Simulation summary

DFT (PBEsol) gives Nb2Cr3Mo4 in P-3m1 (remark: without LO-TO splitting) a top zone-centre optical mode of 264 cm^-1.
PET-MAD-S 1.6 (machine-learned potential) gives In2Ga3P4Sb in R3m (-4.5% uniaxial strain along [11-20]) a ΔE vs. the undeformed cell of 15.01 meV atom⁻¹ and a uniaxial stress σ (positive in tension) of -4.461 GPa.